Computed values

HISS predicts that the (11-20) face of hexagonal FeCo$_7$ (P-6m2) (4.9 Å thick) has a spin polarisation of the electronic states near the Fermi level of 88.42 % and a highest spin moment of any atom of 3.362 Bohr magnetons. HSE06 gives the (110) face of tetragonal Fe$_5$CoNi$_4$ (P4/mmm) (5.2 Å thick) (remark: doubtful) a spin polarisation of the electronic states near the Fermi level of 0.60 %. r2SCAN predicts that the (100) face of tetragonal Fe$_5$Co$_3$ (I4/mmm) (9.9 Å thick) (remark: doubtful) has a spin polarisation of the electronic states near the Fermi level of -34.28 %. r2SCAN gives the (110) face of cubic MnAuCuAl (F-43m) (4.3 Å thick) (remark: doubtful) a spin polarisation of the electronic states near the Fermi level of -12.46 %. LDA (VWN) gives the (111) surface of CrRh3 (Pm-3m) (4.3 Å film) a spin polarisation of the electronic states near the Fermi level of 38.51 % and a highest spin moment of any atom of 2.207 Bohr magnetons. LDA gives the (110) face of tetragonal MoFe$_2$Pt$_3$ (P4/mmm) (3.8 Å thick) a spin polarisation of the electronic states near the Fermi level of -35.28 % and a highest spin moment of any atom of 3.099 Bohr magnetons. PBEsol gives iron replacing cobalt (Fe$_\text{Co}$) in tetragonal NbVCo$_2$ (P4/mmm) (on 1 of 16 sublattice sites) (remark: doubtful: the cells may be in different spin or electronic states, so their differences needn't come from the stated change) a spin polarisation of the electronic states near the Fermi level of 3.11 %, a total spin moment per cell of 1.5 Bohr magnetons and a highest spin moment of any atom of 0.619 Bohr magnetons. PBEsol gives manganese replacing chromium (Mn$_\text{Cr}$) in tetragonal Ti$_2$CrIr (P4/mmm) (12.5% Mn substitution) (remark: doubtful: the cells may be in different spin or electronic states, so their differences needn't come from the stated change) a spin polarisation of the electronic states near the Fermi level of -5.36 % and a total spin moment per cell of 0.937 Bohr magnetons. PBEsol gives Pd substituting for V in L10 VIr (P4/mmm) (1 in 16) a spin polarisation of the electronic states near the Fermi level of -1.10 %, a total spin moment per cell of 1.564 Bohr magnetons and a highest spin moment of any atom of 0.554 Bohr magnetons. HISS predicts that manganese replacing titanium (Mn$_\text{Ti}$) (11-fold site) in trigonal Ti$_6$GeSi$_2$ (P31m) (on 1 of 18 sublattice sites) has a spin polarisation of the electronic states near the Fermi level of -11.34 %, a total spin moment per cell of 2.73 Bohr magnetons and a highest spin moment of any atom of 4.324 Bohr magnetons. r2SCAN+D3(BJ) gives tellurium replacing selenium (Te$_\text{Se}$) (site 2 of 7) in monoclinic ordered VPtS$_{0.5}$Se$_{3.5}$ (Pm) (on 1 of 14 sublattice sites) a spin polarisation of the electronic states near the Fermi level of 50.86 %, a total spin moment per cell of 3.991 Bohr magnetons and a highest spin moment of any atom of 1.295 Bohr magnetons. r2SCAN predicts that a neutral vacancy on the nickel sublattice (V$_\text{Ni}$) (site 2 of 3) in rhombohedral SrLa$_2$Ni$_9$ (R-3m) (supercell of 36 atoms) has a spin polarisation of the electronic states near the Fermi level of -34.02 % and a highest spin moment of any atom of 0.460 Bohr magnetons. rVV10 predicts that a 2D slab of monoclinic MnNiS$_4$ (C2/m) (1-layer-thick film) (remark: doubtful) has a spin polarisation of the electronic states near the Fermi level of -33.09 %. PBEsol gives the (11-20) face of rhombohedral CsPrS$_2$ (R-3m) (8.4 Å thick) a spin polarisation of the electronic states near the Fermi level of 100 % and a highest spin moment of any atom of 1.978 Bohr magnetons. PBEsol predicts that the (100) face of orthorhombic Mn$_3$Al$_2$B$_2$ (Cmmm) (7.1 Å thick) has a spin polarisation of the electronic states near the Fermi level of -9.42 %. r2SCAN predicts that the K2IrCl2Br4(1 1 0) surface (C2/m) (11.5 Å thick film) has a spin polarisation of the electronic states near the Fermi level of -91.57 % and a highest spin moment of any atom of 0.592 Bohr magnetons.